Calculated properties

TaInS₂ (space group #194), cell and coordinates from the r²SCAN meta-GGA / r2SCAN + SOC (remark: without dispersion, so weakly bound layers or chains may lie too far apart) / ballistic conductance per unit area across the (0001) plane 0.161 ×10¹⁵ S/m² / ballistic conductance per unit area across the (10-10) plane 0.377 ×10¹⁵ S/m² / ballistic conductance per unit area across the (11-20) plane 0.372 ×10¹⁵ S/m² / ballistic conductance per unit area across the (10-11) plane 0.380 ×10¹⁵ S/m²
Pd₄BaB (space group #62), structure optimized with r2SCAN, axes chosen so that c > a > b / HSE06 / ballistic conductance per unit area across the (001) plane 0.156 ×10¹⁵ S/m² / ballistic conductance per unit area across the (100) plane 0.337 ×10¹⁵ S/m² / ballistic conductance per unit area across the (010) plane 0.233 ×10¹⁵ S/m² / ballistic conductance per unit area across the (110) plane 0.277 ×10¹⁵ S/m² / ballistic conductance per unit area across the (101) plane 0.308 ×10¹⁵ S/m² / ballistic conductance per unit area across the (011) plane 0.223 ×10¹⁵ S/m²
RuLu₃ (space group #62), at the r2SCAN equilibrium geometry, lattice constants ordered c < a < b / r2SCAN / ballistic conductance per unit area across the (111) plane 0.191 ×10¹⁵ S/m²
Nb3Ir (space group Pm-3n), r2SCAN structure / LAK / ballistic conductance per unit area across the (001) plane 0.477 ×10¹⁵ S/m² / ballistic conductance per unit area across the (110) plane 0.487 ×10¹⁵ S/m² / ballistic conductance per unit area across the (111) plane 0.505 ×10¹⁵ S/m²
Ir₄Ca₃Si₄ (space group #217), cell and coordinates from the r²SCAN meta-GGA / PBEsol / ballistic conductance per unit area across the (001) plane 0.216 ×10¹⁵ S/m² / ballistic conductance per unit area across the (110) plane 0.221 ×10¹⁵ S/m² / ballistic conductance per unit area across the (111) plane 0.228 ×10¹⁵ S/m²
Ag2BiO3 (space group Pnna), r2SCAN structure, axes a < b < c / PBEsol (remark: its Fermi surface is small, so slight doping could change this greatly) / ballistic conductance per unit area across the (001) plane 0.0287 ×10¹⁵ S/m² / ballistic conductance per unit area across the (100) plane 0.0342 ×10¹⁵ S/m² / ballistic conductance per unit area across the (010) plane 0.0713 ×10¹⁵ S/m² / ballistic conductance per unit area across the (110) plane 0.0522 ×10¹⁵ S/m² / ballistic conductance per unit area across the (101) plane 0.0356 ×10¹⁵ S/m² / ballistic conductance per unit area across the (011) plane 0.0622 ×10¹⁵ S/m²
Heusler SnNi₂Li, cell and coordinates from the r²SCAN meta-GGA / PBEsol (remark: the lattice has imaginary phonons at 295 K in one or more functionals) / ballistic conductance per unit area across the (001) plane 1.02 ×10¹⁵ S/m² / ballistic conductance per unit area across the (110) plane 1.03 ×10¹⁵ S/m² / ballistic conductance per unit area across the (111) plane 1.05 ×10¹⁵ S/m²
Pb₃La₄ (space group #220), cell and coordinates from the r²SCAN meta-GGA / r2SCAN (remark: its Fermi surface is small, so slight doping could change this greatly; it has a gap, or nearly one, in some functional, so may be no metal) / ballistic conductance per unit area across the (001) plane 0.0118 ×10¹⁵ S/m² / ballistic conductance per unit area across the (110) plane 0.0108 ×10¹⁵ S/m² / ballistic conductance per unit area across the (111) plane 0.0110 ×10¹⁵ S/m²
Heusler AlTaNi₂ / RPBE (remark: not checked against measurements; the lattice has imaginary phonons at 295 K in one or more functionals) / ballistic conductance per unit area across the (001) plane 0.572 ×10¹⁵ S/m² / ballistic conductance per unit area across the (110) plane 0.606 ×10¹⁵ S/m² / ballistic conductance per unit area across the (111) plane 0.636 ×10¹⁵ S/m² / ballistic conductance per area, mean over all planes 0.609 ×10¹⁵ S/m²
CdPt (space group #123), cell and coordinates from the r²SCAN meta-GGA / r2SCAN / ballistic conductance per unit area across the (001) plane 0.764 ×10¹⁵ S/m² / ballistic conductance per unit area across the (100) plane 0.656 ×10¹⁵ S/m² / ballistic conductance per unit area across the (110) plane 0.599 ×10¹⁵ S/m² / ballistic conductance per unit area across the (101) plane 0.668 ×10¹⁵ S/m² / ballistic conductance per unit area across the (111) plane 0.640 ×10¹⁵ S/m²
YNiGa4 (space group Cmcm), r2SCAN structure, axes a < c < b / r2SCAN / ballistic conductance per unit area across the (001) plane 0.515 ×10¹⁵ S/m² / ballistic conductance per unit area across the (100) plane 0.537 ×10¹⁵ S/m² / ballistic conductance per unit area across the (010) plane 0.363 ×10¹⁵ S/m² / ballistic conductance per unit area across the (110) plane 0.526 ×10¹⁵ S/m² / ballistic conductance per unit area across the (101) plane 0.523 ×10¹⁵ S/m² / ballistic conductance per unit area across the (011) plane 0.488 ×10¹⁵ S/m²
fluorite-type In₂Au, cell and coordinates from the r²SCAN meta-GGA / r2SCAN + SOC / ballistic conductance per unit area across the (001) plane 0.640 ×10¹⁵ S/m² / ballistic conductance per unit area across the (110) plane 0.642 ×10¹⁵ S/m² / ballistic conductance per unit area across the (111) plane 0.667 ×10¹⁵ S/m²
Zr₂Mg (space group #166), cell and coordinates from the r²SCAN meta-GGA / LAK / ballistic conductance per unit area across the (0001) plane 0.155 ×10¹⁵ S/m² / ballistic conductance per unit area across the (10-10) plane 0.443 ×10¹⁵ S/m² / ballistic conductance per unit area across the (11-20) plane 0.452 ×10¹⁵ S/m² / ballistic conductance per unit area across the (10-11) plane 0.440 ×10¹⁵ S/m²
fcc caesium, cell and coordinates from the r²SCAN meta-GGA / r2SCAN / ballistic conductance per unit area across the (001) plane 0.236 ×10¹⁵ S/m² / ballistic conductance per unit area across the (110) plane 0.241 ×10¹⁵ S/m² / ballistic conductance per unit area across the (111) plane 0.234 ×10¹⁵ S/m²
Ni₄Sc₃Ge₄ (space group #71), structure optimized with r2SCAN, axes chosen so that c > b > a / HSE06 / ballistic conductance per unit area across the (001) plane 0.231 ×10¹⁵ S/m² / ballistic conductance per unit area across the (100) plane 0.342 ×10¹⁵ S/m² / ballistic conductance per unit area across the (010) plane 0.231 ×10¹⁵ S/m² / ballistic conductance per unit area across the (110) plane 0.321 ×10¹⁵ S/m² / ballistic conductance per unit area across the (101) plane 0.336 ×10¹⁵ S/m² / ballistic conductance per unit area across the (011) plane 0.236 ×10¹⁵ S/m²
PdY (space group #63), at the r2SCAN equilibrium geometry, lattice constants ordered a < c < b / LAK / ballistic conductance per unit area across the (001) plane 0.742 ×10¹⁵ S/m² / ballistic conductance per unit area across the (100) plane 0.577 ×10¹⁵ S/m² / ballistic conductance per unit area across the (010) plane 0.397 ×10¹⁵ S/m² / ballistic conductance per unit area across the (110) plane 0.577 ×10¹⁵ S/m² / ballistic conductance per unit area across the (101) plane 0.690 ×10¹⁵ S/m² / ballistic conductance per unit area across the (011) plane 0.697 ×10¹⁵ S/m²